Calculated properties

- V_O near the a-HfO$_{2}$/a-InGaZnO$_{4}$ interface, 0.7 Å from interface 1 in a-InGaZnO$_{4}$, coordinated by 1 Hf, 1 In and 1 Zn: TASK (remark: one site in one model; a metastable level in HSE06; the glass itself may hold the carrier; a nearby site is lower; a lower state of another sort isn't counted; the same calculation in HSE06 missed its lab check) +1/0 trap level above the valence band edge of amorphous InGaZnO$_{4}$ 1.54 eV
- isolated Cu⁰–Sn⁰ atom pair, for the lowest-energy unrestricted determinant found: scalar-relativistic r2SCAN expectation value of S² at a separation of 0.7 Å 0.76, expectation value of S² at a separation of 0.8 Å 0.76, expectation value of S² at a separation of 0.9 Å 0.76, expectation value of S² at a separation of 1 Å 0.76, expectation value of S² at a separation of 1.1 Å 3.76, expectation value of S² at a separation of 1.2 Å 3.76